{"formula": "α-As₂Se₃", "case": "substitutional hafnium on the arsenic site (Hf_As), on the 4e site with 3 Se neighbours at a mean 2.42 Å", "xc": "r²SCAN+rVV10", "distance from the Hf atom to its nearest neighbour, Se (charge +1) [Å]": 2.52, "displacement of the Hf atom from the lattice site (charge +1) [Å]": 0.57, "distance from the Hf atom to its nearest neighbour, Se (charge 0) [Å]": 2.59, "displacement of the Hf atom from the lattice site (charge 0) [Å]": 0.72, "distance from the Hf atom to its nearest neighbour, Se (charge -2) [Å]": 2.49, "displacement of the Hf atom from the lattice site (charge -2) [Å]": 0.82}
{"formula": "orthorhombic GeSe", "case": "substitutional hafnium on the germanium site (Hf_Ge)", "xc": "r²SCAN+rVV10", "distance from the Hf atom to its nearest neighbour, Se (charge +2) [Å]": 2.71, "displacement of the Hf atom from the lattice site (charge +2) [Å]": 0.70, "distance from the Hf atom to its nearest neighbour, Se (charge +1) [Å]": 2.65, "displacement of the Hf atom from the lattice site (charge +1) [Å]": 0.51}
{"formula": "Hf_W-V_Se defect pair in a free-standing 2H-WSe₂ monolayer", "xc": "HSE", "remark": "such sites, shapes and spins missed their lab check", "distance from the Hf atom to its nearest neighbour, Se (charge +1) [Å]": 2.63, "Bader charge of the Hf atom (charge +1) [e]": 1.82, "distance from the Hf atom to its nearest neighbour, Se (charge 0) [Å]": 2.61, "Bader charge of the Hf atom (charge 0) [e]": 1.80, "net spin moment (charge -1) [μB]": 1, "distance from the Hf atom to its nearest neighbour, Se (charge -1) [Å]": 2.60}
{"formula": "2H-MoSe₂", "case": "substitutional hafnium on the molybdenum site (Hf_Mo)", "xc": "HSE", "distance from the Hf atom to its nearest neighbour, Se (charge 0) [Å]": 2.59, "displacement of the Hf atom from the lattice site (charge 0) [Å]": 0.02, "distance from the Hf atom to its nearest neighbour, Se (charge -1) [Å]": 2.60, "displacement of the Hf atom from the lattice site (charge -1) [Å]": 0.04, "distance from the Hf atom to its nearest neighbour, Se (charge -2) [Å]": 2.60, "displacement of the Hf atom from the lattice site (charge -2) [Å]": 0.00}